First-principles data

| Formula | Space group | Method | Volume [Å³/atom] |
|---|---|---|---|
| Mg3V2O8 | R-3m, No. 166 | HSE06 | 10.9 |
| Sc5Co2In4 | Pbam, No. 55 | PBEsol | 19.0 |
| Cu6Al | R-3m | r2SCAN | 12.0 |
| YPd2Sb | P6_3/mmc, No. 194 | PBEsol | 19.6 |
| Li4OBr2 | Fmmm, No. 69 | PBEsol | 14.6 |
| Na4Y2ScInSe8 | C2/m, No. 12 | PBEsol | 24.1 |
| Cs4BeAsP | R3m, No. 160 | HSE06 | 42.3 |
| GdTlTe2 | R-3m, No. 166 | r2SCAN | 35.5 |
| AuCu5AgIn2 | Cm, No. 8 | PBEsol | 14.6 |
| GaSi2P | I-42d, No. 122 | HSE06 | 20.0 |
| Hf4Ta3NbN4 | I4mm, No. 107 | r2SCAN | 14.1 |
| Np2AsP | P4/mmm | r2SCAN | 21.9 |